Simulation summary

Q: What does r2SCAN on r2SCAN+rVV10 geometries give for a surface Rh atom (bonded to 9 Rh, and to 2 C of the adsorbate; 0.2 Å above the adsorbate-free surface's top heavy atom) beside intact adsorbed hexafluoroacetylacetone (enol) on pristine rhodium (111) substrate (θ = 1.01 nm⁻²)?
A: The Bader charge on Rh in the ground state is 0.06 e and the Bader charge of Rh with the core hole (hole charge included) is -0.06 e.